Simulation summary

compound, functional, remark, Cahill-Pohl minimum thermal conductivity at 300 K [W/(m K)], Cahill-Pohl minimum thermal conductivity at high temperature [W/(m K)], longitudinal speed of sound [km/s], transverse speed of sound [km/s]
"amorphous In–As–Se (6 at.% In, 34 at.% As and 60 at.% Se)", r2SCAN+rVV10, a learned potential made the glass; its conductivities tend to be high, 0.27, 0.27, 2.23, 1.18
amorphous AlSiLaOx (Al:Si:La = 37:34:29), r2SCAN+rVV10, a learned potential made the glass, 0.99, 1.1, 5.54, 2.89
amorphous CH (mass density 2.273 g cm⁻³), r2SCAN+rVV10, a learned potential made the glass; the glass is under strong stress, 2.1, 5.3, 12.9, 6.99
amorphous TaTiBiOx (Ta:Ti:Bi = 50:35:15), r2SCAN+rVV10, a learned potential made the glass, 0.81, 0.88, 4.35, 2.30
"amorphous Hf-Sc-Si-O-N (cation ratio Hf:Sc:Si = 75:20:5, N/(N+O) = 0.5)", r2SCAN+rVV10, a learned potential made the glass, 0.95, 1.1, 5.10, 2.66
amorphous tin silicon oxide (Si/(Sn+Si) = 0.29), r2SCAN+rVV10, a learned potential made the glass, 0.92, 1.0, 4.92, 2.67
"amorphous Si–Te–Se (29 at.% Si, 31 at.% Te and 40 at.% Se)", r2SCAN+rVV10, a learned potential made the glass; its conductivities tend to be high, 0.22, 0.23, 2.09, 1.11
amorphous TaHfLaOx (Ta:Hf:La = 73:19:8), r2SCAN+rVV10, a learned potential made the glass, 0.72, 0.77, 3.83, 2.07
"amorphous Sc2O3-Al2O3-SiO2 (22 mol% Al2O3 and 12.2 mol% Sc2O3, balance SiO2)", r2SCAN+rVV10, a learned potential made the glass, 1.2, 1.4, 6.47, 3.69
"amorphous Ge–Sb–Se–S (14 at.% Ge, 20 at.% Sb, 50 at.% Se and 16 at.% S)", r2SCAN+rVV10, a learned potential made the glass; its conductivities tend to be high, 0.27, 0.27, 2.26, 1.20
"amorphous Sn–Ge–Te (12 at.% Sn, 22 at.% Ge and 66 at.% Te)", r2SCAN+rVV10, a learned potential made the glass; its conductivities tend to be high, 0.26, 0.26, 2.36, 1.28
"amorphous As–Sb–Se (24 at.% As, 7 at.% Sb and 69 at.% Se)", r2SCAN+rVV10, a learned potential made the glass; its conductivities tend to be high, 0.25, 0.25, 2.12, 1.13
amorphous InGeSnOx (In:Ge:Sn = 60:26:14), r2SCAN+rVV10, a learned potential made the glass, 0.92, 1.0, 5.12, 2.54
amorphous TaGeZrOx (Ta:Ge:Zr = 58:30:12), r2SCAN+rVV10, a learned potential made the glass, 0.72, 0.77, 3.85, 2.15
amorphous SiAlOx (Si:Al = 52:48), r2SCAN+rVV10, a learned potential made the glass, 1.1, 1.3, 6.18, 3.62
amorphous Sn65In26Al9 oxide, r2SCAN+rVV10, a learned potential made the glass, 0.95, 1.1, 5.23, 2.65